First-principles data

[r²SCAN+rVV10] amorphous SiO2 with 4.1 OH per nm², band of the bend of OH bonded to Si (mixed with the Si-O stretch of OH bonded to Si; motion of the slab's own bonds; the 2nd highest in wavenumber of 3 such; one mode per cell) at the reacting site before the step O-H* + (O)2Hf(C5H5)(NMe2)* → (O)3Hf(C5H5)* + HNMe2 (earlier: HfCp(NMe2)3 binds at O-H and loses NMe2 as HNMe2, then the grafted group loses NMe2 as HNMe2 to another O-H), 1.5 nm² cell (remark: one small patch, and a learned potential made the glass): share of the assigned vibration in the band = 43 %
[r²SCAN+rVV10] bare Ir(111), band of the skeletal bend at N bonded to two C, Ir and Ti (mixed with the symmetric Ti-N stretch of N bonded to two C, Ir and Ti; rock of CH3 bonded to N; the higher in wavenumber of 2 such; one mode per cell) at the reacting site after the step Ti(NMe2)4 → Ti(NMe2)3* + NMe2*, 1.0 nm² cell (remark: the product may have lower forms): share of the assigned vibration in the band = 27 %
[r²SCAN+rVV10] bare Mo(110), band of the bend of CH bonded to two C and two Mo (mixed with the C-C stretch of CH bonded to two C and Mo; C-C stretch of CH bonded to two C and two Mo; the 2nd highest in wavenumber of 7 such; one mode per cell) at the reacting site after the step RuCp2 → Ru(C5H5)* + C5H5*, 1.1 nm² cell (remark: the product may have lower forms): share of the assigned vibration in the band = 50 %
[r²SCAN+rVV10] β-Si3N4(0001) with 6.0 NH2 and 6.0 NH per nm², band of the antisymmetric Mo-C stretch of C bonded to Mo and O (3 modes per cell) at the reacting site after the step Mo(CO)6 → Mo(CO)5* + CO, 1.5 nm² cell (remark: the product may have lower forms; less sure, as it couples to atoms that were held): share of the assigned vibration in the band = 69 %
[r²SCAN+rVV10] otherwise H-saturated Si(110) surface, band of the wag of SiH2 bonded to C and Ge (mixed with the rock of CH3 bonded to Si; Si-C stretch of CH3 bonded to Si; one mode per cell) at the reacting site after the step SiH3CH3(g) → SiH2CH3* + H* (at two bonded surface atoms (bare Ge and bare Ge)), A_cell = 1.3 nm² (remark: the product may have lower forms): share of the assigned vibration in the band = 35 %
[r²SCAN+rVV10] amorphous InGaZnO4 with 6.9 OH per nm², band of the In-O stretch of OH bonded to Ga and In (mixed with the skeletal bend at OH bonded to Ga and In; skeletal bend at Mo bonded to Cl and four O; one mode per cell) at the reacting site before the step O-H* + O-MoO2Cl* → (O)2MoO2* + HCl (earlier: MoO2Cl2 binds at O-H and loses Cl as HCl), 1.2 nm² cell (remark: one small patch, and a learned potential made the glass; less sure, as it couples to atoms that were held): share of the assigned vibration in the band = 48 %
[r²SCAN+rVV10] hydroxylated monoclinic HfO2(001) slab carrying 7.6 bridging OH groups per square nanometer, band of the Hf-O stretch of O bonded to three Hf (mixed with the antisymmetric Hf-O stretch of OH bonded to two Hf; antisymmetric Hf-O stretch of O bonded to three Hf; the higher in wavenumber of 2 such; one mode per cell) at the reacting site after the step O-H* + O-HfCl3* → (O)2HfCl2* + HCl (earlier: HfCl4 binds at O-H and loses Cl as HCl; one surface proton had also moved), A_cell = 1.1 nm² (remark: the product may have lower forms; less sure, as it couples to atoms that were held): share of the assigned vibration in the band = 24 %
[r²SCAN+rVV10] hydroxylated α-Al2O3(0001), with 15.3 bridging OH per nm², band of the Al-O stretch of OH bonded to two Al and Mo (mixed with the Al-O stretch of O bonded to two Al and Mo; one mode per cell) at the reacting site after the step O-H* + O-MoF5* → (O)2MoF4* + HF (earlier: MoF6 binds at O-H and loses F as HF), 1.4 nm² cell (remark: the product may have lower forms; less sure, as it couples to atoms that were held): share of the assigned vibration in the band = 26 %